First-principles data

When the conversion of NH2OH and SiF(NH2)2(NHSiH3) to SiF(NH2)2(ONH2) and SiH3(NH2) in an aqueous medium (in pure water, 1 M undissociated molecules, continuum solvation only) is calculated with ωB97M-V/SMD//B3LYP-D4 (remark: checked against only a few measurements), the Gibbs energy of reaction at 25 °C is -25.5 kJ/mol and the electronic energy of reaction is -21.8 kJ/mol.

We ran ωB97M-V/SMD//B3LYP-D4 on the aqueous reaction H7FO12Si8 (SMILES F[Si]12O[SiH]3O[SiH]4O[SiH]5O[SiH](O3)O[SiH](O[SiH](O5)O[SiH](O4)O1)O2) + H3PO4 → H10FO16PSi8 (SMILES O=P(O)(O)O[Si]1(F)O[SiH]2O[SiH]3O[SiH](O)O[SiH]4O[SiH](O3)O[SiH](O2)O[SiH](O4)O1) (in pure water, 1 M undissociated molecules, continuum solvation only) (remark: checked against only a few measurements) and found that its Gibbs energy of reaction at 25 °C is 30.1 kJ/mol and its electronic energy of reaction is -22.7 kJ/mol.

We ran LC-ωPBE-D3(BJ)/SMD//B3LYP-D4 on the conversion of H2O2 and SiH(SiH3)3 to Si(OOH)(SiH3)3 and H2 in an aqueous medium (in pure water, 1 M undissociated molecules, continuum solvation only) (remark: checked against only a few measurements) and found that its Gibbs energy of reaction at 25 °C is -13.4 kJ/mol.

When the conversion of Ga(OH)2(OGaF(OH)(H2O))(H2O) into GaFCl(OH)(H2O) and Ga(OH)3(H2O) by reaction with HCl in water (in pure water, 1 M undissociated molecules, continuum solvation only) is calculated with DLPNO-CCSD(T)/CBS//B3LYP-D4 plus ωB97M-V/SMD solvation (remark: checked against only a few measurements), the Gibbs energy of reaction at 25 °C is -28.9 kJ/mol.

When Si(NH2)3(N(SiH3)2) + H2O → Si(OH)(NH2)3 + SiH3(NHSiH3) (in water) (in pure water, 1 M undissociated molecules, continuum solvation only) is calculated with r2SCAN-D4/SMD//B3LYP-D4 (remark: checked against only a few measurements), the Gibbs energy of reaction at 25 °C is -43.0 kJ/mol.

We ran ωB97M-V/SMD//B3LYP-D4 on the conversion of SiH(OH)(NH2)(SiH3) and H2O to Si(OH)2(NH2)(SiH3) and H2 in an aqueous medium (in pure water, 1 M undissociated molecules, continuum solvation only) (remark: checked against only a few measurements) and found that its Gibbs energy of reaction at 25 °C is -86.3 kJ/mol and its electronic energy of reaction is -74.6 kJ/mol.

We ran DLPNO-CCSD(T)/CBS//B3LYP-D4 plus ωB97M-V/SMD solvation on the conversion of CH3C(O)OOH and SiF2(OH)(SiH3) to CH3COOH and SiF2(OH)(OSiH3) in an aqueous medium (in pure water, 1 M undissociated molecules, continuum solvation only) (remark: checked against only a few measurements) and found that its Gibbs energy of reaction at 25 °C is -551.8 kJ/mol.

We ran ωB97M-V/C-PCM//B3LYP-D4 on the aqueous-phase reaction of H3PO4 with GeH2(GeH3)2 to form P(O)(OH)2(OGeH(GeH3)2) and H2 (in pure water, 1 M undissociated molecules, continuum solvation only) (remark: checked against only a few measurements) and found that its Gibbs energy of reaction at 25 °C is 1.6 kJ/mol.

When the aqueous reaction H2O2 + Ga(OH)2(SbH2)(H2O) → H2O + Ga(OH)2(OSbH2)(H2O) (undissociated molecules at 1 mol/L in pure water, no explicit solvent) is calculated with PBE0-D3(BJ)/SMD//B3LYP-D4 (remark: checked against only a few measurements), the Gibbs energy of reaction at 25 °C is -326.0 kJ/mol.

We ran r2SCAN-D4/SMD//B3LYP-D4 on the aqueous reaction HF + H11N5Si3 (SMILES N[Si]1(N)N[SiH2]N[SiH2]N1) → SiF(NH2)2(NHSiH2NHSiH2NH2) (in pure water, 1 M undissociated molecules, continuum solvation only) (remark: checked against only a few measurements; the continuum hydrates HF too weakly) and found that its Gibbs energy of reaction at 25 °C is -74.3 kJ/mol.

We ran DLPNO-CCSD(T)/CBS//B3LYP-D4 plus ωB97M-V/SMD solvation on the aqueous reaction HF + SiF(OH)2(CH2SiH3) → SiH3(CH3) + SiF2(OH)2 (undissociated molecules at 1 mol/L in pure water, no explicit solvent) (remark: checked against only a few measurements; the continuum hydrates HF too weakly) and found that its Gibbs energy of reaction at 25 °C is -122.2 kJ/mol.

We ran LC-ωPBE-D3(BJ)/SMD//B3LYP-D4 on the aqueous reaction H2O + Si(OH)3(OSiF(OSi(OH)3)2) → Si(OH)4 + Si(OH)3(OSiF(OH)(OSi(OH)3)) (in pure water, 1 M undissociated molecules, continuum solvation only) (remark: checked against only a few measurements) and found that its Gibbs energy of reaction at 25 °C is 10.5 kJ/mol.